DFT results

1. W-for-Si substitution at the Si-terminated CoSi2(111)/Ta-terminated TaN(0001) (WC-type) CSL interface, Γ = 1/0.86 atoms/nm², 7:12 interface supercell, twisted by 10.9°, TaN lattice strained -2.2% and -2.2%: r2SCAN meta-GGA (remark: not checked against measurements; an idealized interface, with no sites tried inside the TaN; may depend strongly on the coverage; the conductor would break within itself first) free-surface segregation energy from a substitutional site in bulk CoSi2 (negative if bound), solute on the CoSi2 fracture surface -0.32 eV